First-principles data

the reaction CH3CHCH2* → CH3CHCH* + H* on Si-terminated Mo5Si3(110) / harmonic transition-state theory on rev-vdW-DF2 (remark: this method missed its lab check on barriers) / 200 °C forward rate constant, log10(k/s⁻¹) 6.2 / 300 °C forward rate constant, log10(k/s⁻¹) 7.3 / 400 °C forward rate constant, log10(k/s⁻¹) 8.1 / log10 of the reverse rate coefficient in s⁻¹ per surface site at 300 °C, for unit coverages of the reacting species 7.0 / log10 of the reaction probability per gas-surface collision at 300 °C 0.0
the reaction HCHO* → CH2* + O* on Rh(111) precovered with 3.0 PF3 per nm², 1.01 nm² cell / harmonic transition-state theory on rev-vdW-DF2 (remark: this method missed its lab check on clean surfaces' barriers) / 200 °C forward rate constant, log10(k/s⁻¹) 2.3 / 300 °C forward rate constant, log10(k/s⁻¹) 4.2 / 400 °C forward rate constant, log10(k/s⁻¹) 5.6 / log10 of the reverse rate coefficient in s⁻¹ per surface site at 300 °C, for unit coverages of the reacting species 1.1
reaction NiCp(NO)* → Ni(Cp)* + NO* on Al/Ni-terminated NiAl(110) precovered with 6.4 CH3 per nm², surface cell area 0.94 nm² / harmonic transition-state theory on r2SCAN+rVV10//rev-vdW-DF2 (remark: the same calculation in rev-vdW-DF2 missed its lab check on clean surfaces' barriers; the saddle has no imaginary mode on a rigid slab; may be too fast, as any rise to the separated fragments isn't counted) / 200 °C forward rate constant, log10(k/s⁻¹) 4.3 / 300 °C forward rate constant, log10(k/s⁻¹) 5.8 / 400 °C forward rate constant, log10(k/s⁻¹) 6.9 / common logarithm of the reaction probability per surface collision from the gas phase at 300 °C, layer blocking not included 0.0
the reaction CH3CH2CH* → CH3CH2C* + H* on Si/Ti-terminated Ti5Si3(0001) / harmonic transition-state theory on rev-vdW-DF2 (remark: this method missed its lab check on barriers; the program warned about an electronic state) / 200 °C forward rate constant, log10(k/s⁻¹) 9.0 / 300 °C forward rate constant, log10(k/s⁻¹) 9.7 / 400 °C forward rate constant, log10(k/s⁻¹) 10.1 / log10 of the reverse rate coefficient in s⁻¹ per surface site at 300 °C, for unit coverages of the reacting species -0.3